- BaP3 in C2/m, C on P's site, site 4i at 0.41 0 0.02, in the growth that favours it most: r2SCAN+rVV10 with HSE06 band edges defect formation energy ΔH_D,q (q = +2, E_F = E_V) 2.19 eV, defect formation energy ΔH_D,q (q = +1, E_F = E_V) 1.83 eV, defect formation energy ΔH_D,q (q = 0, E_F = E_V) 2.10 eV, defect formation energy ΔH_D,q (q = -1, E_F = E_V) 2.91 eV
- monoclinic C₁₃H₁₄Cl₂N₂Zn in P2₁/m, No. 11, (001)-oriented surface, outermost layer 2 H, subsurface 2 H and H₂Cl, from the bulk band edges: r2SCAN+rVV10 E_vac − E_CBM 2.58 eV
- CuInTeS in Cc, (010) surface, ending in Cu over S, from the bulk band edges: DFT-HSE06 E_vac − E_CBM 4.47 eV
- ZrMnSi2 in Immm, (103) surface, ending in half a plane of ZrSi2 over half a plane of Mn, half a plane of ZrSi2 and 2 Si: DFT-r2SCAN direction-averaged surface stress (tensile positive) 1.1 N/m
- monoclinic FeCr₂Se₄ in C2/m, No. 12, (100)-oriented surface, outermost layer a half layer of Fe, subsurface Se, from the bulk band edges: DFT-r2SCAN E_vac − E_CBM 4.03 eV
- diamond cubic Si in Fd3̄m, No. 227, complex of Ge on a lattice site and Zn on a lattice site: DFT-HSE06 charge-state transition level (1+/0) referenced to the VBM 0.02 eV, charge-state transition level (1+/0) under the CBM 1.12 eV, charge-state transition level (0/1-) referenced to the VBM 0.32 eV, charge-state transition level (0/1-) under the CBM 0.83 eV, charge-state transition level (1-/2-) referenced to the VBM 0.67 eV, charge-state transition level (1-/2-) under the CBM 0.48 eV
- zinc-blende ZnSe, v_Zn-mediated Ca_Zn diffusion, charge state -2: DFT-r2SCAN (remark: The r2SCAN search in 128 sites also met a path whose top is at only about 1.3 eV) E_mig for 3D diffusion 1.60 eV, highest solute-jump saddle-point energy E_sp 0.25 eV
- MgSc2SnO6 in R3, (11-20) surface, ending in O over 2 O, from the bulk band edges: DFT-HSE06 ionization potential 8.35 eV
- monoclinic Cu₂BS₃ in Cc, No. 9, (001)-oriented surface, outermost layer Cu₂B, subsurface 2 S and, on the other side, outermost layer S, subsurface 2 S: DFT-r2SCAN average surface energy 0.48 J/m², mean direction-averaged surface stress (tensile positive) 0.7 N/m
- monoclinic ZrF₄ in P2₁/c, No. 14, (110)-oriented surface, outermost layer a half layer of F, subsurface F, a half layer of F and F, from the bulk band edges: DFT-HSE06 E_vac − E_CBM 4.59 eV
- alpha-quartz SiO2 in P3221, interstitial O, in the growth that favours it most: r2SCAN with HSE06 band edges E_form (E_F at midgap) 3.34 eV
- USbTe in P4/nmm, (101) surface, ending in Te over Sb: r2SCAN+rVV10 WF 4.59 eV
- HfZrO4 in Pc, Ta on Hf's site next to a vacancy of O, an ordered alloy: PBE0 complex binding energy for (Ta_Hf-v_O)³⁺ from Ta_Hf¹⁺ + v_O²⁺ (> 0 is attractive) -0.02 eV, complex binding energy for (Ta_Hf-v_O)¹⁺ from Ta_Hf¹⁺ + v_O⁰ (> 0 is attractive) 0.46 eV, complex binding energy for (Ta_Hf-v_O)⁰ from Ta_Hf⁰ + v_O⁰ (> 0 is attractive) 0.58 eV, complex binding energy for (Ta_Hf-v_O)¹⁻ from Ta_Hf¹⁻ + v_O⁰ (> 0 is attractive) 0.84 eV, complex binding energy for (Ta_Hf-v_O)²⁻ from Ta_Hf¹⁻ + v_O¹⁻ (> 0 is attractive) 1.08 eV
- K3Al2As3 in P21/m, Mg on Al's site: r2SCAN+rVV10 with HSE06 band edges (remark: further charges may be stable) charge-state transition level (0/1-) referenced to the VBM 0.43 eV, charge-state transition level (0/1-) under the CBM 1.65 eV
- tetragonal TlCl₂ in I4₁/a, No. 88, (112)-oriented surface, outermost layer Cl, subsurface 2 Cl, from the bulk band edges: DFT-HSE06 ionization potential 7.81 eV
- rhombohedral K₄BeP₂ in R3̄m, No. 166, H interstitial: r2SCAN+rVV10 with HSE06 band edges (remark: further charges may be stable) charge-state transition level (1+/1-) referenced to the VBM 1.08 eV, charge-state transition level (1+/1-) under the CBM 0.81 eV